Calculated properties

bromellite (BeO), cerium-for-beryllium substitution (Ce_Be) by G0W0 from r2SCAN + r2SCAN relaxation energies (remark: less sure for a partly filled d or f shell; an unsure finite-size correction; the host's gap may be too narrow; not converged with the cell's size; not checked against measurements) => transition level above valence band (+2/+1) 3.49 eV
B1-phase AlN with Ga occupying 16.7% and Y occupying 16.7% of cation sites, stress-free, Al32Ga8Y8N48 SQS supercell, one configuration by LDA (remark: the same calculation in r2SCAN+rVV10 missed its lab check) => energy relative to the wurtzite phase 301.7 meV per formula unit
β-Si3N4(0001) covered with NH2 (6.0 nm⁻²) and NH (6.0 nm⁻²), band of the rock of NH2 bonded to Si (the higher in wavenumber of 2 such; 4 modes per cell) at the reacting site after the step N-MoF5* + N2H4 → N-MoF4(NHNH2)* + HF (earlier: MoF6 binds at N-H and loses F as HF; one surface proton had also moved), 1.5 nm² supercell by rev-vdW-DF2 (remark: not checked against measurements; the product may have lower forms) => infrared intensity (per cell, field normal to the surface) 29 km/mol
CH3OH(a) → CH3O(a) + H(a) on the Mo(321) surface with a preadsorbed bromine density of 6.3 atoms/nm², 1.11 nm² surface supercell by harmonic transition-state theory on rev-vdW-DF2 (remark: this method missed its lab check on clean surfaces' barriers) => log10 of the forward rate constant in s⁻¹ (200 °C) 11.3, log10 of the forward rate constant in s⁻¹ (300 °C) 11.6, log10 of the forward rate constant in s⁻¹ (400 °C) 11.8, log10 of the backward rate constant in s⁻¹ (300 °C, per site at unit coverages) -1.3
hydroxylated α-cristobalite SiO2(101) (single silanols, 4.9 OH/nm²), band of the Si-O stretch of OH bonded to Hf and Si (one mode per cell) at the reacting site after the step Hf-O-H* + HfCl4 → Hf-O-HfCl3* + HCl (earlier: HfCl4 binds at O-H and loses Cl as HCl, then H2O replaces the grafted group's Cl with OH, releasing HCl (three times)), 1.6 nm² supercell by rev-vdW-DF2 (remark: the product may have lower forms) => mean length of the stretching bonds 1.700 Å
P63mc phase of GaN incorporating 2.7×10²¹ Y atoms per cm³ in place of 6.25% of its Ga atoms, periodic neutral impurities, r2SCAN lattice of the undoped host, spin-orbit coupling neglected by r2SCAN (remark: the same calculation in HSE06 missed its lab check) => calculated change in the band gap on doping (between the host-like band edges) 0.151 eV
excess oxygen atom in a-Mo36Si18N46, mean across supercells, quantum tunneling not included by RPBE + harmonic transition-state theory on rescaled r2SCAN geometries and vibrations (remark: not checked against measurements; the glass itself settled at a saddle, which makes this unsure; a most stable site has a host atom moved to another place, and a lower one may have been missed; for H in metallic glasses such barriers are mostly above the measured ones; a learned potential made the glass; may be off by several orders of magnitude) => log10 of the diffusivity in m²/s (25 °C) -56.3, log10 of the diffusivity in m²/s (100 °C) -46.4, log10 of the diffusivity in m²/s (400 °C) -28.7
SiC (F-43m), O on C's site at the Si core of the Lomer edge dislocation, Burgers vector 1/2⟨110⟩, line along ⟨110⟩, glide plane (001), core structure: 5/7 ring, one defect per 12.3 Å of line by r2SCAN (remark: the crystal between the cell's cores is strongly sheared) => distance from O to its nearest atom (in the bulk, charge +2) 2.00 Å, Löwdin charge of O (in the bulk, charge +2) -0.68 e
H_Al defect 4.3 Å beneath the Al/Rh-terminated (110) surface of RhAl, vacancy formation included, H at the side of the vacancy by BEEF-vdW on rescaled rev-vdW-DF2 geometries (remark: the same calculation in rev-vdW-DF2 missed its lab check on pure metals) => substitution energy (H taken from gaseous ½ H2, Al returned to solid Al) 2.93 eV
bare Ge(100) slab with p(2×2) dimer buckling, O atom (bonded to C) of intact adsorbed CO, adsorbate coverage of 0.78 per nm² by PBEsol ΔSCF on r2SCAN+rVV10 geometries (remark: less sure, as electrons probably drifted into a level that the hole pulls down) => core-level O 1s binding energy (from the vacuum level of the adsorbate-free surface, calibrated to one measured line) 538.14 eV
polar orthorhombic (Pca21) HfO2 with La on 6.25% of the cation sites and compensating vacancies on 1.56% of the O sites, with the dopants filling adjacent cation planes in turn, normal to the polar phase's b axis, Hf30La2O63 cell at zero stress, coherent polarization reversal in which polar layers become spacers and vice versa by r2SCAN (remark: the same calculation in r2SCAN+rVV10 missed its lab check; another path to the same state is lower; real films switch at far lower fields) => intrinsic coercive field from the path's steepest slope (forward) 18.8 MV/cm, intrinsic coercive field from the path's steepest slope (backward) 11.6 MV/cm
uncoated AlN(10-10) substrate, ordered monolayer of the alcohol C18H38O (R-OH → RO* + H*, R = octadecyl, H* on a surface anion), molecular coverage 4.32 nm⁻², 2 per periodic cell by optB88-vdW on rev-vdW-DF2 geometries (remark: not checked against measurements) => reaction energy per molecule (from the uncoated surface and the gas, negative if favourable) -5.29 eV
amorphous oxide of In and Ga in the atomic ratio 3:1, O atom (bonded to 2 In and 1 Ga at 1.91 to 2.12 Å), quenched structure 6, no defects by r2SCAN (remark: such values missed their lab check; a learned potential made the glass) => quadrupole coupling C_Q of ¹⁷O 4.81 MHz, field-gradient asymmetry η 0.20
Si3N4/GaN (polar faces), N atom (bonded to 3 Si at 1.71 to 1.77 Å; 3.6 Å from the defect's centre; 5.3 Å into the amorphous Si3N4 from the interface at the N face (000-1) of GaN) at an N vacancy (charge +1; 3.7 Å into the amorphous Si3N4 from the interface at the Ga face (0001) of GaN) in a stack by HSE06 (remark: one small model of the interface; includes a wider rearrangement of the stack; a lower structure may be missing) => intrinsic-atomic-orbital (IAO) charge of N (ground state) -1.12 e
borophosphosilicate glass with a 3:2:14 molar ratio of boron to phosphorus to silicon (model composition Si28B6P4O75), reaction Si-O + CH3OH → Si-OCH3 + H-O of one molecule with one Si-O bond, at the saddle point for breaking a typical 1.6 Å bond between the Si under attack (4 O neighbors) and the leaving O (2 Si neighbors, bond angle 138°) by r2SCAN+rVV10 (remark: the glass is a bond-switching model; a higher saddle may lie on the way) => Bader charge of the attacked Si 3.26 e, Bader charge of the leaving O -1.53 e, Bader charge of the molecule's O -1.32 e, Bader charge of the transferred H 0.64 e
first transition structure for hydrolytic scission of the Si-O bond of Si(OH)2F-OSi(OH)3, a molecular model of SiO2, in water, 6 further explicit waters, in pure water, associative path; at this point: Si-O forms by ωB97M-V/SMD//B3LYP-D4 => Si-O Wiberg bond order (bond to the leaving group) 0.72, intrinsic atomic orbital charge on the central Si 1.96 e, intrinsic atomic orbital charge on the leaving O -1.02 e, Si-O Wiberg bond order (forming bond) 0.23
the reaction BH2OC(CH3)(CHC(CH3)(O))* → BHOC(CH3)(CHC(CH3)(O))* + H* on Rh(100) by harmonic transition-state theory on r2SCAN+rVV10//rev-vdW-DF2 (remark: the same calculation in rev-vdW-DF2 missed its lab check on barriers; a bond is so stretched that an adsorbate may be little more than its pieces) => log10 of the backward rate constant in s⁻¹ (300 °C, per site at unit coverages) 6.2
an intermediate of the gas-phase ligand exchange MoH(O)2Br + AlH3 → MoH2(O)2 + AlH2Br, singlet, whose only reacting bonds are the old Mo-Br and the new Mo-H by PW6B95-D3(BJ)//ωB97X-D3(BJ) (remark: not checked against measurements) => enthalpy at 298 K relative to the separated reactants -173.5 kJ/mol
bilayer of GaSe-type GaInS2 (S-Ga-In-S from the bottom) on SnSe2 in AbC AbbA stacking, stacking sequence read from the bottom up, capital letters denote anions, lattice-matched by strain by HSE06 on r2SCAN+rVV10 geometries (remark: not checked against measurements) => valence band maximum relative to the vacuum above (at 0.22 of the way from Γ to M) -6.745 eV, share of the valence band maximum on layer 1 from the bottom 100 %, share of the valence band maximum on layer 2 from the bottom 0.00 %, conduction band minimum relative to the vacuum above (at M) -5.334 eV, share of the conduction band minimum on layer 1 from the bottom 97 %, share of the conduction band minimum on layer 2 from the bottom 3 %
amorphous In-Ga-Zn oxide (In:Ga:Zn = 1:3:6), O atom (of a hydroxyl; neighbours Ga at 1.86 Å (which has 4 O), Zn at 1.97 Å (4 O); H at 1.018 Å; 1.02 Å from the defect) at interstitial H (charge +1; as a hydroxyl; nearest metals Ga at 2.2 Å, Zn at 2.3 Å, Zn at 2.3 Å, Zn at 2.7 Å and Zn at 2.8 Å) by LAK ΔSCF on r2SCAN geometries (remark: a learned potential made the glass; includes a lasting rearrangement of the glass; without the cell's charged background, about 0.2 eV higher per unit of positive charge) => core-level O 1s binding-energy shift (relative to its element's mean in the defect-free film) 1.29 eV
hexagonal La2O3, strontium–hydrogen defect pair (Sr_La–H_i), charge -1, spin 1/2, about Cs symmetry, nucleus: O with 3 La at 2.32 to 2.41 Å, 1 Sr at 2.44 Å and 1 H at 2.47 Å, 2.47 Å from the atom with the most spin, mean of 2 alike by r2SCAN on HSE06 geometries (remark: this charge is never the stable one) => quadrupole coupling eQVzz/h of ¹⁷O 0.53 MHz, net spin on the atom (in its Voronoi cell) 0.064 electrons
Mo3Si (Pm-3n), titanium diffusing interstitially by r2SCAN => Bader charge of Ti (at the transition state) 0.79 e, magnetic moment of Ti (at the transition state) 0 μB, relaxation volume (at the transition state) 23.4 Å³, shortest Ti-Mo distance (at the transition state) 2.17 Å, shortest Ti-Si distance (at the transition state) 2.27 Å
monoclinic HfO2 (P2_1/c), magnesium–titanium defect pair (Mg_Hf–Ti_Hf), charge -2, atom: Ti with 7 O at 1.80 to 2.37 Å, part of the defect by HSE06 ΔSCF on r2SCAN geometries (remark: such values missed their lab check, which had only other elements) => core-level Ti 2p binding-energy shift (relative to Ti on Hf's site at charge 0) -0.65 eV
amorphous oxide of In and Ga in the atomic ratio 1:1, O atom (bonded to 2 In and 2 Ga; 2.72 Å from the defect) at interstitial H (charge -1; as a hydroxyl; nearest metals Ga at 2.3 Å, Ga at 2.6 Å, In at 2.6 Å, Ga at 2.7 Å and In at 2.7 Å) by r2SCAN (remark: such values missed their lab check; a learned potential made the glass; metals trap two of the electrons, and in HSE06 such forms are almost never as stable as charge +1; includes a lasting rearrangement of the glass) => quadrupole coupling C_Q of ¹⁷O 3.17 MHz, field-gradient asymmetry η 0.36